Q: What does DSH give for cubic perovskite YAlO3 in Pm-3m?
A: The onset of strong absorption (10 per μm) is 7.238 eV, the reflectance at 589 nm is 9.959 %, the refractive index at 589 nm is 1.922, the extinction coefficient at 589 nm is 0.000, the refractive index at 193 nm is 2.293 and the extinction coefficient at 193 nm is 0.006.
As measured, YAlO3 (Pnma) has a refractive index of 1.95.